Calculations on TaH2 (space group Fm-3m) with anisotropic Eliashberg theory in PBEsol yield a superconducting temperature by anisotropic Eliashberg theory of 5.1 K. Calculations on hexagonal CaBeSi (space group P-6m2) with anisotropic Eliashberg theory in PBEsol yield a superconducting temperature by anisotropic Eliashberg theory of 1.0 K. As measured, Mo3Os (Pm-3n) has a superconducting temperature of 12.1 K (A15, order parameter 0.85, 1100 °C slow cooled). With anisotropic Eliashberg theory in PBEsol, we obtain for A15 Mo<sub>3</sub>Os a superconducting temperature by anisotropic Eliashberg theory of 16.6 K. Calculations on PtCd (space group P4/mmm) with anisotropic Eliashberg theory in PBEsol yield a superconducting temperature by anisotropic Eliashberg theory of 0.0 K.